Zn6As3Br2Cl(010) surface (Pbam)
functional: r²SCAN+rVV10
VBM depth below vacuum: 5.62 eV

Sr2CuPaO6(11-2) surface (P21/c)
functional: r²SCAN
VBM depth below vacuum: 5.50 eV

BeSiN2(112) surface (P-4m2)
functional: r²SCAN
VBM depth below vacuum: 6.38 eV

TiO2(100) surface (Pnnm)
functional: r²SCAN
VBM depth below vacuum: 7.98 eV
measured: TiO2 (phase not stated): ionisation energy 7.3 eV

AlVO4(011) surface (Cmcm)
functional: r²SCAN
VBM depth below vacuum: 8.19 eV

MnGaO3(111) surface (Ibca)
functional: r²SCAN
VBM depth below vacuum: 5.80 eV

ZnBe3Te4 (I-42m), (102) surface
functional: r²SCAN
VBM depth below vacuum: 5.52 eV

La3ErO6 (R-3), (21-34) surface
functional: r²SCAN
remark: 4f levels left out
VBM depth below vacuum: 4.26 eV

DyH2Cl(0001) surface (P-3m1)
functional: r²SCAN+rVV10
remark: 4f levels left out
VBM depth below vacuum: 5.41 eV

As2Te3 (P21/c), (010) surface
functional: r²SCAN+rVV10
VBM depth below vacuum: 4.86 eV

NaCuTiO3(11-1) surface (C2/m)
functional: r²SCAN
VBM depth below vacuum: 4.97 eV

CsLuF4 (Pmma), (001) surface
functional: r²SCAN
VBM depth below vacuum: 5.72 eV